Simulation summary

Q: What does optPBE-vdW give for N replacing O (4-fold site) in O₄SiZn₂ in P3̄m1 (6.25% N)?
A: The total magnetic moment per cell is 0.999 μ_B and the largest local spin magnetic moment μ_spin is 0.374 μ_B.

Task: estimate the DFT (PBEsol) result for N substituting for O in Cs4RhO4 in I4/m (1 in 16) (remark: not the ground state).
Answer: total magnetic moment per cell 9 μ_B and largest local spin magnetic moment μ_spin 1.362 μ_B

Q: What does r2SCAN+rVV10 give for Zn substituting for Ti in cubic SrTiO3 in Pm-3m (1 in 8) (remark: doubtful: the moment doesn't fit the electron count, so bands are partly filled on this k-mesh)?
A: The total magnetic moment per cell is 1.407 μ_B and the largest local spin magnetic moment μ_spin is 0.165 μ_B.

Task: estimate the DFT-LDA result for O substituting for Cl in Hg3AsS4Cl in P63mc (1 in 4).
Answer: total magnetic moment per cell 1 μ_B and largest local spin magnetic moment μ_spin 0.244 μ_B

Task: estimate the PBEsol+D3(BJ) result for O replacing N (1-fold site) in LiN₃ in R3̄m (1 in 24).
Answer: total magnetic moment per cell 1 μ_B

Task: estimate the DFT-LDA result for a neutral vacancy on the Ga sublattice in Co₂Ga₂Sn in P3̄m1 (30-atom cell) (remark: doubtful).
Answer: total magnetic moment per cell 0.000 μ_B and largest local spin magnetic moment μ_spin 0.000 μ_B

Q: What does rev-vdW-DF2 give for Nb replacing Hg in cinnabar-type HgSe in P3₂21 (1 in 12) (remark: doubtful)?
A: The total magnetic moment per cell is 0.448 μ_B and the largest local spin magnetic moment μ_spin is 0.253 μ_B.

Task: estimate the optB86b-vdW result for the neutral Ba self-interstitial in BaCr₂O₈Tl₂ in R3̄m (26-atom cell).
Answer: total magnetic moment per cell 2 μ_B and largest local spin magnetic moment μ_spin 0.785 μ_B

Q: What does HSE06 hybrid DFT give for FeIn₄N₄Ti₇ in P3̄m1 (middle pair)?
A: The total magnetic moment per cell is 6.219 μ_B and the largest local spin magnetic moment μ_spin is 3.265 μ_B.

Task: estimate the PBEsol+D3(BJ) result for neutral Ga on the P site (next to 1 Ga and 3 In) in Ga₂InP₃ in Pmn2₁ (24-atom cell) (remark: doubtful).
Answer: total magnetic moment per cell 0.181 μ_B and largest local spin magnetic moment μ_spin 0.019 μ_B

Task: estimate the rVV10 result for neutral Mo on the Se site (site 4 of 4) in Mo₄SSe₄Te₃ in Cm (24-atom cell).
Answer: total magnetic moment per cell 2 μ_B and largest local spin magnetic moment μ_spin 1.544 μ_B

Q: What does r2SCAN meta-GGA give for Sb replacing Se (5-fold site) in La₄MnOSe₆ in P6₃mc (1 in 12)?
A: The total magnetic moment per cell is 9 μ_B and the largest local spin magnetic moment μ_spin is 4.339 μ_B.

Task: estimate the DFT (PBEsol) result for Mg replacing In (site 1 of 2) in AcBr₆In₂Rb in R3 (1 in 6).
Answer: total magnetic moment per cell 1 μ_B and largest local spin magnetic moment μ_spin 0.157 μ_B

Q: What does AM05 give for a neutral P vacancy in ThP2S6 in P42/m (36-atom cell)?
A: The total magnetic moment per cell is 1 μ_B and the largest local spin magnetic moment μ_spin is 0.243 μ_B.

Q: What does HSE12 give for a neutral Co vacancy in Ba2Cu2CoO2S2 in I4/mmm (36-atom cell)?
A: The total magnetic moment per cell is 7.001 μ_B and the largest local spin magnetic moment μ_spin is 2.606 μ_B.

Task: estimate the DFT-LDA result for a neutral I vacancy (next to 1 Bi, 8 I, 4 O and 4 Y) in YBiO2I2 in P4mm (24-atom cell) (remark: doubtful).
Answer: total magnetic moment per cell 0.310 μ_B and largest local spin magnetic moment μ_spin 0.031 μ_B